First-principles data

cubic ordered In0.25Al0.75P in P-43m, cubic, C_Al center, an ordered alloy | HSE06 | d_NN(C–P) at q = +1: 1.98 Å | displacement of C from the lattice site in charge state +1: 0.02 Å | d_NN(C–P) at q = 0: 1.87 Å | displacement of C from the lattice site in charge state 0: 0.56 Å | d_NN(C–P) at q = -1: 1.83 Å | displacement of C from the lattice site in charge state -1: 0.86 Å